DFT results

According to DFT-r2SCAN, Ru in Cu at 600 K has a free energy of segregation to grain boundaries of -0.176 eV, a segregation energy at the deepest site of -0.251 eV and a volume added per dissolved atom of 3.059 Å³.
According to DFT-r2SCAN, cobalt containing dissolved ruthenium at 400 kelvin has a free energy of segregation to grain boundaries of -0.360 eV, a segregation energy at the deepest site of -0.666 eV and a volume added per dissolved atom of 4.361 Å³.
According to DFT-r2SCAN, gold containing dissolved ruthenium at 750 kelvin has a free energy of segregation to grain boundaries of -0.132 eV, a segregation energy at the deepest site of 0.009 eV and a volume added per dissolved atom of -2.459 Å³.
According to DFT-r2SCAN, silver containing dissolved tellurium at 800 kelvin has a free energy of segregation to grain boundaries of -0.304 eV, a segregation energy at the deepest site of -0.598 eV and a volume added per dissolved atom of 11.681 Å³.